Calculations on Mg₈Pt₂Au (Immm, No. 71) with r2SCAN yield a distance between the nearest magnesium and platinum atoms of 2.74 Å, a distance between nearest magnesium atoms of 2.78 Å and a distance between the nearest magnesium and gold atoms of 2.88 Å.
Calculations on C13H10N2O6 (P-1) with r2SCAN+rVV10 yield a distance between the nearest carbon and hydrogen atoms of 1.08 Å, a distance between the nearest carbon and oxygen atoms of 1.21 Å, a distance between the nearest oxygen and nitrogen atoms of 1.22 Å, a distance between the nearest carbon and nitrogen atoms of 1.31 Å and a distance between nearest carbon atoms of 1.38 Å.
With r2SCAN, we obtain for Fr₅ReO₆ (C2/m, No. 12) a distance between the nearest rhenium and oxygen atoms of 1.90 Å and a distance between the nearest francium and oxygen atoms of 2.90 Å.
Calculations on Ca₆PtAu (Amm2, No. 38) with r2SCAN yield a distance between the nearest calcium and platinum atoms of 2.93 Å and a distance between the nearest calcium and gold atoms of 3.04 Å.
Calculations on In₂HfF₆ (P-3m1, No. 164) with r2SCAN+rVV10 yield a distance between the nearest hafnium and fluorine atoms of 2.01 Å and a distance between the nearest indium and fluorine atoms of 2.49 Å.
Calculations on LiNbFeGe (F-43m) with r2SCAN yield a distance between the nearest iron and germanium atoms of 2.54 Å, a distance between the nearest lithium and niobium atoms of 2.54 Å and a distance between the nearest niobium and iron atoms of 2.54 Å.
With r2SCAN+rVV10, we obtain for Rb₃La₃UTe₈ (R-3m, No. 166) a distance between the nearest uranium and tellurium atoms of 3.10 Å, a distance between the nearest lanthanum and tellurium atoms of 3.23 Å and a distance between the nearest rubidium and tellurium atoms of 3.64 Å.
Calculations on CoRh5Ir6 (Immm) with r2SCAN yield a distance between the nearest rhodium and iridium atoms of 2.66 Å, a distance between the nearest cobalt and iridium atoms of 2.67 Å and a distance between nearest rhodium atoms of 2.69 Å.
With r2SCAN+rVV10, we obtain for Na₂PbI₄ (Cmmm, No. 65) a distance between the nearest sodium and iodine atoms of 3.19 Å and a distance between the nearest lead and iodine atoms of 3.23 Å.
With r2SCAN+U, we obtain for Li₄Cr₂(HPO₄)₃(PO₄) (P1, No. 1) a distance between the nearest hydrogen and oxygen atoms of 0.98 Å, a distance between the nearest phosphorus and oxygen atoms of 1.50 Å, a distance between the nearest lithium and oxygen atoms of 1.86 Å and a distance between the nearest chromium and oxygen atoms of 1.96 Å.
With r2SCAN, we obtain for SrGa₂Al₆ (P4/mmm, No. 123) a distance between nearest gallium atoms of 2.62 Å, a distance between the nearest gallium and aluminum atoms of 2.64 Å, a distance between nearest aluminum atoms of 2.84 Å and a distance between the nearest strontium and gallium atoms of 3.22 Å.
With r2SCAN+U, we obtain for CaLa₂VO₆ (P2₁/c, No. 14) a distance between the nearest vanadium and oxygen atoms of 1.88 Å, a distance between the nearest calcium and oxygen atoms of 2.27 Å and a distance between the nearest lanthanum and oxygen atoms of 2.36 Å.